1. gas-phase protolysis Rh(Me-amd)(CO)2 + HBr → RhBr(CO)2 + HMe-amd, HMe-amd: N,N'-dimethylacetamidine, Me-amd: N,N'-dimethylacetamidinate: ωB97X-D3(BJ) bond length r(Rh–N) (reactant 1, reacting bond) 2.07 angstrom, Mayer bond order of the reacting Rh-N bond in the first reactant 0.93, Hirshfeld partial charge on the Rh atom of the first reactant 0.22 e, internuclear distance of the reacting H–Br bond in the second reactant 1.42 angstrom, Mayer bond order of the reacting H-Br bond in the second reactant 0.99